First-principles data

Within r2SCAN ΔSCF on r2SCAN+rVV10 geometries, a surface Co atom (bonded to 9 Co, and to O and C of the adsorbate; level with the adsorbate-free surface's top heavy atom; one of 2 alike) beside reacted Mo(CO)6 (split into C5MoO5 (on Co) and CO (on Co)) on clean Co(0001) surface (surface coverage 1.19 nm⁻²) (remark: its lab check passed, but had no case like this; its calibration, in a metal, may not carry over; other products may be lower; about the mean of a spin-split line) is found to have a Co 2p3/2 core-electron binding energy (CEBE) from EF on a scale anchored to one measured line of 778.30 eV.

Within RPBE ΔSCF on r2SCAN+rVV10 geometries, a surface Co atom (bonded to H and 7 Si; 0.6 Å below the adsorbate-free surface's top heavy atom) beside reacted H2S (split into SH (on Co and Si) and H (on Co)) on CoSi2(111) without adsorbates, its outer trilayer consisting of one Co plane between two Si planes (surface coverage 0.91 nm⁻²) (remark: its lab check passed, but had no case like this; its calibration, in a metal, may not carry over; other products may be lower) is found to have a Co 2p3/2 core-electron binding energy (CEBE) from EF on a scale anchored to one measured line of 778.59 eV.

Within r2SCAN ΔSCF on r2SCAN+rVV10 geometries, a Co atom (bonded to H, 5 C and Co) of intact adsorbed dicobalt hexacarbonyl tert-butylacetylene on Ir(111)-(2×2) with 0.25 ML of O in fcc sites (surface coverage 0.98 nm⁻²) (remark: its lab check passed, but had no case like this; its calibration, in a metal, may not carry over; at best metastable, as a reacted form is lower; less sure for a transition metal in a compound) is found to have a Co 2p3/2 core-electron binding energy (CEBE) from EF on a scale anchored to one measured line of 780.35 eV.